DFT results

At the evGW0@PBEsol level, Li$_2$SrTe$_2$ (space group P-3m1) shows a theoretical minimum direct band gap of 4.309 eV.
At the GW (G0W0 from HSE06) level, Cu$_2$ZnSnS$_3$Se (space group P1) (+2% [010] uniaxial strain, lateral dimensions fixed) shows a theoretical minimum direct band gap of 0.966 eV.
At the DFT-LDA level, InAlS2 (space group Cm) shows a theoretical minimum direct band gap of 1.189 eV.
According to HSE, BaMgOS (space group P6$_3$mc) has a theoretical minimum direct band gap of 4.748 eV, a hole effective mass (harmonic mean over directions) of 2.962 mₑ, a Voigt–Reuss–Hill shear modulus of 25.63 GPa, a Young's modulus E in the Hill approximation of 66.77 GPa, an elastic tensor component C$_{11}$ of 92.41 GPa and an elastic tensor component C$_{12}$ of 43.78 GPa.
At the B1WC level, ordered Mg$_{0.4}$Hg$_{0.2}$Zn$_{0.4}$Se (space group R3m) shows a theoretical minimum direct band gap of 1.438 eV.
According to HSE06+D3(BJ), SeO2 (space group P42/mbc) (+1.5% shear strain between [110] and [001]) has a theoretical minimum direct band gap of 5.455 eV, a ΔE vs. the undeformed cell of 0.090 meV/atom and a shear stress component of 0.131 GPa.
According to HISS+SOC, Na$_2$Ga$_2$OSe$_3$ (space group C2) ([010] axis strained uniaxially by -0.5%) has a theoretical minimum direct band gap of 3.446 eV.
According to HSE, KNaO (space group Cmce) has a theoretical minimum direct band gap of 2.564 eV.